Computed values

Q: What does MEAM (force field) give for CrCo5 (Amm2)?
A: The frequency of the lowest Γ-point optical mode (negative values denote imaginary frequencies) is 104.6 cm^-1.

Task: estimate the DFT-r2SCAN result for Co4PtAl5 (P4/mmm).
Answer: frequency of the lowest Γ-point optical mode (negative values denote imaginary frequencies) 63.02 cm^-1

Task: estimate the DFT-PBEsol result for Zr2Nb2C3 (R-3m).
Answer: frequency of the lowest Γ-point optical mode (negative values denote imaginary frequencies) 83.19 cm^-1

Task: estimate the SevenNet-0 (machine-learned potential) result for RuIr2Co2 (R-3m).
Answer: frequency of the lowest Γ-point optical mode (negative values denote imaginary frequencies) 44.95 cm^-1

Q: What does DFT-PBEsol give for Nb5Mo4 (P-3m1)?
A: The frequency of the lowest Γ-point optical mode (negative values denote imaginary frequencies) is 128.5 cm^-1.

Q: What does SevenNet-0+D3(BJ) (machine-learned potential) give for monoclinic CuAsF5 (#15) (remark: not the ground state)?
A: The frequency of the lowest Γ-point optical mode (negative values denote imaginary frequencies) is 46.50 cm^-1.

Task: estimate the MACE-MPA-0 (machine-learned potential) result for monoclinic Mg2Zn2Se3Te (#8).
Answer: frequency of the lowest Γ-point optical mode (negative values denote imaginary frequencies) 48.25 cm^-1

Q: What does DFT-PBEsol give for tetragonal Ag3Cu2 (#129)?
A: The frequency of the lowest Γ-point optical mode (negative values denote imaginary frequencies) is 43.44 cm^-1.